Simulation summary

Crystal  Case  Method  Remark  Result
polar Pca2₁ phase of Hf0.5Zr0.5O2 with 6.25 cat.% Nb and N on 3.12% of anion sites  stress-free, one quasi-random Hf15Zr15Nb2O62N2 cell  LDA  not checked against measurements  a 5.195 Å; lattice parameter b 4.986 Å; lattice parameter c 5.012 Å
Si-Ge bond breaking by HF(aq) in SiGe modeled as a SiH(OH)2-GeH3 cluster  3 further explicit waters, etchant at 1 mol/L, associative path  DLPNO-CCSD(T)/CBS//B3LYP-D4 plus ωB97M-V/SMD solvation  this method missed its lab check; ωB97M-V's barriers for Ge and SiGe are far above those from measured etch rates  Δ‡G at 25 °C (greatest increase from the reactants or any preceding local minimum) 65.8 kJ/mol; log10 of the Eyring rate constant per bond (s⁻¹) at 25 °C and 1 M etchant 1.3